Simulation summary

When trigonal MgTeCl₆ (space group P-31c, No. 163) is calculated with an independent-particle absorption spectrum (r2SCAN+rVV10, shifted to G0W0's gap), the birefringence at 230 nm is 2.343 and the calculated height of the onset of absorption above the band gap is 0.11 eV.